[r2SCAN+rVV10] native oxide of Co metal (wurtzite CoO(0001) model, 5.7 bridging OH groups per nm²), H2O adsorbed on a full inhibitor layer of (dimethylamino)trimethylsilane (bound by SiMe3(NMe2) + H* → SiC3H9* + C2H7N; 2.8 per nm²), 1.40 nm² surface unit cell (remark: includes a rearrangement of the surface): adsorption-induced dipole moment per cell, positive if its positive end points away from the surface = -0.23 e Å, adsorption-energy ZPE correction = 0.12 eV, harmonic ΔS of adsorption at 250 °C and 1 bar = -163 J/(mol K)
[r2SCAN+rVV10] methylated amorphous SiO2 with 2.8 Si-CH3/nm² and 1.4 OH/nm² (model of SiOCH), H2 adsorbed on a full inhibitor layer of (dimethylamino)dimethyl(octyl)silane (bound by SiMe2(nOct)(NMe2) + H* → SiC10H23* + C2H7N; 0.7 per nm²), 1.45 nm² surface unit cell (remark: one patch of a glass that a learned potential made; the slab may have a lower form): adsorption-induced dipole moment per cell, positive if its positive end points away from the surface = 0.01 e Å, adsorption-energy ZPE correction = 0.06 eV, harmonic ΔS of adsorption at 250 °C and 1 bar = -75 J/(mol K)
[r2SCAN+rVV10] pristine TiC(100), tetrakis(ethylmethylamido)hafnium adsorbed, 1.21 nm² surface unit cell (remark: crowded by its periodic images): adsorption-induced dipole moment per cell, positive if its positive end points away from the surface = 0.59 e Å, work function change upon adsorption = -0.86 eV, adsorption-energy ZPE correction = 0.13 eV, harmonic ΔS of adsorption at 250 °C and 1 bar = -320 J/(mol K)
[r2SCAN+rVV10] Ru(0001), with a full layer of H in fcc hollows, tetrakis(ethylmethylamido)hafnium adsorbed, 1.01 nm² cell (remark: crowded by its periodic images): adsorption-induced dipole moment per cell, positive if its positive end points away from the surface = 0.41 e Å, work function change upon adsorption = -0.74 eV, adsorption-energy ZPE correction = 0.00 eV, harmonic ΔS of adsorption at 250 °C and 1 bar = -220 J/(mol K)
[r2SCAN+rVV10] clean tetragonal W2N(001) with a β-Mo2N-type structure, tricarbonyl(trimethylenemethane)ruthenium adsorbed, 1.46 nm² surface unit cell (remark: the adsorbed molecule has a nearly broken bond; the slab has a lower form): adsorption-induced dipole moment per cell, positive if its positive end points away from the surface = -0.32 e Å, work function change upon adsorption = 0.38 eV, adsorption-energy ZPE correction = -0.15 eV, harmonic ΔS of adsorption at 250 °C and 1 bar = -248 J/(mol K)
[r2SCAN+rVV10] bare Cu(111), H2O adsorbed on a full inhibitor layer of (dimethylamino)dimethyl(octyl)silane (bound by SiMe2(nOct)(NMe2) → SiC12H28N* + ½ H2; 1.3 per nm²), 1.48 nm² cell: adsorption-induced dipole moment per cell, positive if its positive end points away from the surface = -0.14 e Å, work function change upon adsorption = 0.17 eV, adsorption-energy ZPE correction = 0.04 eV, harmonic ΔS of adsorption at 250 °C and 1 bar = -112 J/(mol K)
[r2SCAN+rVV10] clean (110) facet of W, tris(acetylacetonato)ruthenium adsorbed, 1.48 nm² surface unit cell (remark: crowded by its periodic images; the adsorbed molecule has a nearly broken bond): adsorption-induced dipole moment per cell, positive if its positive end points away from the surface = 1.52 e Å, work function change upon adsorption = -1.84 eV, adsorption-energy ZPE correction = -0.20 eV, harmonic ΔS of adsorption at 250 °C and 1 bar = -329 J/(mol K)
[r2SCAN+rVV10] bare TiN(100), H2 adsorbed on a full inhibitor layer of N,N-dimethylaniline (bound by PhNMe2 → C8H10N* + ½ H2; 2.2 per nm²), 1.78 nm² cell: adsorption-induced dipole moment per cell, positive if its positive end points away from the surface = -0.01 e Å, work function change upon adsorption = 0.01 eV, adsorption-energy ZPE correction = 0.05 eV, harmonic ΔS of adsorption at 250 °C and 1 bar = -70 J/(mol K)
[r2SCAN+rVV10] Cu2O(100) with 5.6 bridging OH per nm² (a model of copper's native oxide), carrying the product of O-H* + Mo(NtBu)2(NMe2)2 → O-Mo(NtBu)2(NMe2)* + HNMe2, H2 adsorbed, 1.43 nm² surface unit cell: adsorption-induced dipole moment per cell, positive if its positive end points away from the surface = 0.02 e Å, adsorption-energy ZPE correction = 0.06 eV, harmonic ΔS of adsorption at 250 °C and 1 bar = -80 J/(mol K)
[r2SCAN+rVV10] chlorinated monoclinic HfO2(-111), with 2.3 terminal Cl and 6.9 bridging Cl per nm², RuO4 adsorbed, 1.31 nm² cell (remark: includes the strain of a crowded layer): adsorption-induced dipole moment per cell, positive if its positive end points away from the surface = 0.02 e Å, adsorption-energy ZPE correction = 0.01 eV, harmonic ΔS of adsorption at 250 °C and 1 bar = -134 J/(mol K)
[r2SCAN+rVV10] amorphous MoO3 with 4.1 OH per nm² (a model of molybdenum's native oxide), H2O adsorbed on a full inhibitor layer of 3-hexyne (bound by hexyne + H* → C6H11*; 2.7 per nm²), 1.46 nm² cell (remark: one patch of a glass that a learned potential made): adsorption-induced dipole moment per cell, positive if its positive end points away from the surface = 0.06 e Å, adsorption-energy ZPE correction = 0.12 eV, harmonic ΔS of adsorption at 250 °C and 1 bar = -154 J/(mol K)
[r2SCAN+rVV10] amorphous TiO2 (4.1 OH per nm²) after chemisorption of MoO2(acac)2 as O-MoO2(acac)* at O-H* sites with release of acetylacetone (Hacac), H2 adsorbed, 1.46 nm² surface unit cell (remark: one patch of a glass that a learned potential made; the precursor's own reaction is doubtful): adsorption-induced dipole moment per cell, positive if its positive end points away from the surface = 0.03 e Å, adsorption-energy ZPE correction = 0.08 eV, harmonic ΔS of adsorption at 250 °C and 1 bar = -88 J/(mol K)
[r2SCAN+rVV10] bare CoSi2(111) with the surface stacking sequence Si/Co/Si, aniline adsorbed, 1.10 nm² surface unit cell: adsorption-induced dipole moment per cell, positive if its positive end points away from the surface = 0.73 e Å, work function change upon adsorption = -1.22 eV, adsorption-energy ZPE correction = 0.08 eV, harmonic ΔS of adsorption at 250 °C and 1 bar = -185 J/(mol K)
[r2SCAN+rVV10] AlN(0001), with NH2 on three in four of the top Al atoms and NH3 on the rest, carrying the product of Mo(PhEt)2 → Mo(PhEt)* + PhEt, H2 adsorbed, 1.00 nm² cell (remark: its electronic state is in doubt; the polar slab has an unscreened field; the precursor's own reaction is doubtful): adsorption-induced dipole moment per cell, positive if its positive end points away from the surface = 0.01 e Å, adsorption-energy ZPE correction = 0.04 eV, harmonic ΔS of adsorption at 250 °C and 1 bar = -58 J/(mol K)
[r2SCAN+rVV10] Si0.5Ge0.5(100) terminated with OH on the Si atom and H on the Ge atom of every dimer, on alternate sides of the row, MoCl5 adsorbed, 1.22 nm² surface unit cell (remark: one random arrangement of the alloy): adsorption-induced dipole moment per cell, positive if its positive end points away from the surface = -1.18 e Å, adsorption-energy ZPE correction = 0.02 eV, harmonic ΔS of adsorption at 250 °C and 1 bar = -180 J/(mol K)
[r2SCAN+rVV10] β-Si3N4(0001) with 6.0 Cl and 6.0 NH per nm², tricarbonyl(2,3-dimethylbutadiene)ruthenium adsorbed, 1.50 nm² cell: adsorption-induced dipole moment per cell, positive if its positive end points away from the surface = -0.05 e Å, adsorption-energy ZPE correction = 0.01 eV, harmonic ΔS of adsorption at 250 °C and 1 bar = -189 J/(mol K)
[r2SCAN+rVV10] bare Mo(110), H2 adsorbed on a full inhibitor layer of methanesulfonic acid (bound by MeSO3H → CH3SO3* + ½ H2; 5.9 per nm²), 1.54 nm² cell: adsorption-induced dipole moment per cell, positive if its positive end points away from the surface = -0.02 e Å, work function change upon adsorption = 0.02 eV, adsorption-energy ZPE correction = 0.17 eV, harmonic ΔS of adsorption at 250 °C and 1 bar = -123 J/(mol K)
[r2SCAN+rVV10] Ru(0001) surface covered by disordered RuO2 with 3.8 OH/nm² (Ru native-oxide model), H2 adsorbed on a full inhibitor layer of aniline (bound by aniline + OH* → C6H6N* + H2O; 3.8 per nm²), 1.57 nm² surface unit cell (remark: one patch of a glass that a learned potential made): adsorption-induced dipole moment per cell, positive if its positive end points away from the surface = -0.01 e Å, work function change upon adsorption = 0.00 eV, adsorption-energy ZPE correction = 0.07 eV, harmonic ΔS of adsorption at 250 °C and 1 bar = -84 J/(mol K)